## AlPd₅Sb (P4/mmm)
r2SCAN meta-GGA results
5p-projected electron count per Sb site in the occupied bands: 3.1
occupied Sb 5p band centre relative to EF: -4.68 eV

## AcIn₂LaSe₄ (P2/m)
r²SCAN+rVV10 results
5d-projected electron count per La site in the occupied bands: 1.7
4f-projected electron count per La site in the occupied bands: 0.2
DOS-weighted average of E − E_VBM over occupied La 4f states: -2.00 eV
5s-projected electron count per In site in the occupied bands: 1.9
DOS-weighted average of E − E_VBM over occupied In 5s states: -3.28 eV
5p-projected electron count per In site in the occupied bands: 0.9

## C₁₄H₈AuFeN₇ (C2/m)
r²SCAN+rVV10 results
3d-projected electron count per Fe site in the occupied bands: 6.6
DOS-weighted average of E − E_VBM over occupied Fe 3d states: -1.14 eV
5d-projected electron count per Au site in the occupied bands: 9.5
DOS-weighted average of E − E_VBM over occupied Au 5d states: -4.00 eV
2p-projected electron count per C site in the occupied bands: 2.5
DOS-weighted average of E − E_VBM over occupied C 2p states: -5.79 eV

## CdO₆PuRb₂ (Fm-3m)
r2SCAN meta-GGA results
5f-projected electron count per Pu site in the occupied bands: 4.8
occupied Pu 5f band centre relative to EF: -1.93 eV
2p-projected electron count per O site in the occupied bands: 4.7
occupied O 2p band centre relative to EF: -2.02 eV

## LuScO3 (P63/mmc)
r2SCAN meta-GGA results
5d-projected electron count per Lu site in the occupied bands: 1.2
DOS-weighted average of E − E_VBM over occupied Lu 5d states: -2.66 eV
4f-projected electron count per Lu site in the occupied bands: 14
DOS-weighted average of E − E_VBM over occupied Lu 4f states: -1.82 eV
3d-projected electron count per Sc site in the occupied bands: 1.2
DOS-weighted average of E − E_VBM over occupied Sc 3d states: -2.96 eV

## CaCl₅CsHg (C2/c)
r²SCAN+rVV10 results
5p-projected electron count per Cs site in the occupied bands: 6.0
DOS-weighted average of E − E_VBM over occupied Cs 5p states: -5.70 eV
5d-projected electron count per Hg site in the occupied bands: 10
DOS-weighted average of E − E_VBM over occupied Hg 5d states: -4.96 eV
3p-projected electron count per Cl site in the occupied bands: 5.7
DOS-weighted average of E − E_VBM over occupied Cl 3p states: -1.04 eV

## Ag₅Br₂S₄V (Amm2)
r2SCAN meta-GGA results
4d-projected electron count per Ag site in the occupied bands: 9.8
DOS-weighted average of E − E_VBM over occupied Ag 4d states: -3.04 eV
3d-projected electron count per V site in the occupied bands: 3.7
DOS-weighted average of E − E_VBM over occupied V 3d states: -2.58 eV
3p-projected electron count per S site in the occupied bands: 4.7
DOS-weighted average of E − E_VBM over occupied S 3p states: -3.02 eV

## Rh2TiGa (I4/mmm)
r2SCAN meta-GGA results
4d-projected electron count per Rh site in the occupied bands: 8.3
occupied Rh 4d band centre relative to EF: -3.21 eV
3d-projected electron count per Ti site in the occupied bands: 2.7
occupied Ti 3d band centre relative to EF: -2.87 eV
4s-projected electron count per Ga site in the occupied bands: 1.2
occupied Ga 4s band centre relative to EF: -7.61 eV

## La2CoInSn (P4/mmm)
r2SCAN meta-GGA results
5s-projected electron count per In site in the occupied bands: 1.2
occupied In 5s band centre relative to EF: -5.58 eV
5p-projected electron count per In site in the occupied bands: 1.9
occupied In 5p band centre relative to EF: -2.16 eV
5s-projected electron count per Sn site in the occupied bands: 1.5
occupied Sn 5s band centre relative to EF: -6.71 eV

## MnO₄RbV (P6₃)
r²SCAN+U results
2p-projected electron count per O site in the occupied bands: 5.0
DOS-weighted average of E − E_VBM over occupied O 2p states: -3.25 eV

## Cl₉Cs₃Mn₂Zn (R3m)
r²SCAN+U+rVV10 results
5p-projected electron count per Cs site in the occupied bands: 6.0
DOS-weighted average of E − E_VBM over occupied Cs 5p states: -6.64 eV
3d-projected electron count per Zn site in the occupied bands: 10
DOS-weighted average of E − E_VBM over occupied Zn 3d states: -5.77 eV
3d-projected electron count per Mn site in the occupied bands: 5.2
DOS-weighted average of E − E_VBM over occupied Mn 3d states: -2.79 eV

## K3Bi5Cu2S10 (Pnnm)
r²SCAN+rVV10 results
3p-projected electron count per K site in the occupied bands: 6.0
DOS-weighted average of E − E_VBM over occupied K 3p states: -13.82 eV
6s-projected electron count per Bi site in the occupied bands: 2.0
DOS-weighted average of E − E_VBM over occupied Bi 6s states: -10.56 eV
6p-projected electron count per Bi site in the occupied bands: 2.2
3d-projected electron count per Cu site in the occupied bands: 9.8

## Br₆KScSr (P-31c)
r²SCAN+rVV10 results
3p-projected electron count per K site in the occupied bands: 6.0
DOS-weighted average of E − E_VBM over occupied K 3p states: -11.73 eV
3d-projected electron count per Sc site in the occupied bands: 1.5
4p-projected electron count per Br site in the occupied bands: 5.6
DOS-weighted average of E − E_VBM over occupied Br 4p states: -1.16 eV

## Li₂O₃U (Cmmm)
r²SCAN+U results
6d-projected electron count per U site in the occupied bands: 1.5
DOS-weighted average of E − E_VBM over occupied U 6d states: -5.24 eV
5f-projected electron count per U site in the occupied bands: 2.8
DOS-weighted average of E − E_VBM over occupied U 5f states: -1.28 eV
2p-projected electron count per O site in the occupied bands: 4.9
DOS-weighted average of E − E_VBM over occupied O 2p states: -4.39 eV

## CuGaSiTi (P4/nmm)
r2SCAN meta-GGA results
3d-projected electron count per Ti site in the occupied bands: 3.1
occupied Ti 3d band centre relative to EF: -1.86 eV
3d-projected electron count per Cu site in the occupied bands: 9.7
occupied Cu 3d band centre relative to EF: -3.85 eV
4s-projected electron count per Ga site in the occupied bands: 1.1
occupied Ga 4s band centre relative to EF: -6.35 eV

## AlGeLaZn₂ (P4/nmm)
r2SCAN meta-GGA results
5d-projected electron count per La site in the occupied bands: 2.4
occupied La 5d band centre relative to EF: -2.85 eV
4f-projected electron count per La site in the occupied bands: 0.2
occupied La 4f band centre relative to EF: -1.91 eV
3d-projected electron count per Zn site in the occupied bands: 9.9
occupied Zn 3d band centre relative to EF: -8.12 eV